With VASP (PBEsol with hybrid band edges), we obtain for Si with 5% Ge, doped with 10^16.1 cm⁻³ Ga, grown at 700 °C a base-10 logarithm of the hole concentration per cm³ of 16.10 and an acceptor transition level relative to the VBM of 0.0413 eV.
With VASP (PBEsol with hybrid band edges), we obtain for lithium-doped ZnSe containing 11 mol% ZnTe, with a dopant concentration of 10^17.3 cm⁻³, grown at 800 °C and anion share 0.8 a base-10 logarithm of the hole concentration per cm³ of 16.23, an acceptor transition level relative to the VBM of 0.0779 eV, a log10 of the solubility limit in cm⁻³ of 20.40 and a thermodynamic supersaturation of -0.587 eV.
With HSE (33% exact exchange) defect energies in mass action, we obtain for SnSe with 10^19.6 sodium dopant atoms per cubic centimetre, synthesized at 500 °C with the anion share set to 1 a base-10 logarithm of the hole concentration per cm³ of 19.61, a log10 of the solubility limit in cm⁻³ of 19.61 and a thermodynamic supersaturation of -0.00321 eV.
With VASP (PBEsol), we obtain for BAs, doped with 10^18 cm⁻³ Be and 10^16 cm⁻³ O, grown at 900 °C with anion share 1 a base-10 logarithm of the hole concentration per cm³ of 17.86 and a thermodynamic supersaturation of 2.34 eV.
Calculations on germanium–silicon containing 45% silicon and 10^17.8 gallium atoms/cm³, annealed at 300 °C following growth at 600 °C in a hydrogen ambient of 10^−1 bar with our DFT code (r²SCAN) yield a base-10 logarithm of the hole concentration per cm³ of 17.72 and a thermodynamic supersaturation of -0.767 eV.
With HSE (25% exact exchange in Si, 33% in Ge) defect energies with mass action, we obtain for Ge with 30% Si, doped with 10^19.5 cm⁻³ Ga, grown at 900 °C a base-10 logarithm of the hole concentration per cm³ of 19.50 and a thermodynamic supersaturation of -0.546 eV.
With our DFT code (r²SCAN), we obtain for aluminum-doped 4H-SiC with a doping concentration of 10^19 cm⁻³, annealed at 1200 °C after growth at 2000 °C, an anion share of 1 and a hydrogen pressure of 10^−1 bar (remark: hydrogen from H2 or its compound with the anion, whichever gives it the lower chemical potential) a base-10 logarithm of the hole concentration per cm³ of 18.25, an acceptor transition level relative to the VBM of 0.160 eV and a thermodynamic supersaturation of -1.26 eV.
With VASP (PBEsol with hybrid band edges), we obtain for ZnTe with 10^18 phosphorus dopant atoms per cubic centimetre, synthesized at 900 °C with the anion share set to 0.25 a base-10 logarithm of the hole concentration per cm³ of 17.87, an acceptor transition level relative to the VBM of 0.0447 eV, a log₁₀ of the charge carried by compensating defects in e per cm³ of 15.44 and a thermodynamic supersaturation of -0.538 eV.
With our DFT code (r²SCAN), we obtain for GaSe, doped with 10^17.85 cm⁻³ Zn, grown at 850 °C with anion share 0.8 a base-10 logarithm of the hole concentration per cm³ of 17.19, a log₁₀ of the charge carried by compensating defects in e per cm³ of 14.47 and a thermodynamic supersaturation of -0.288 eV.
Calculations on 4H-SiC, doped with 10^20.1 cm⁻³ Al and 10^19.8 cm⁻³ Ge, grown at 2100 °C with anion share 1 with HSE06 defect energies in mass action yield a base-10 logarithm of the hole concentration per cm³ of 19.06, a log₁₀ of the charge carried by compensating defects in e per cm³ of 17.04 and a thermodynamic supersaturation of -0.0855 eV.
With our DFT code (r²SCAN), we obtain for 3C-SiC:B ([B] = 10^19.2 cm⁻³, growth temperature 1600 °C, anion share 1) a base-10 logarithm of the hole concentration per cm³ of 18.88, an acceptor transition level relative to the VBM of 0.112 eV and a thermodynamic supersaturation of 0.213 eV.
Calculations on ZnTe–CdTe alloy (10% CdTe) doped with P to 10^19.12 cm⁻³, grown at 1000 °C, anion share 0.33 and a hydrogen partial pressure of 10^0 bar, with a post-growth anneal at 400 °C with our DFT code (r²SCAN) yield a base-10 logarithm of the hole concentration per cm³ of 19.12, an acceptor transition level relative to the VBM of 0.0452 eV, a log₁₀ of the charge carried by compensating defects in e per cm³ of 13.56 and a thermodynamic supersaturation of -0.625 eV.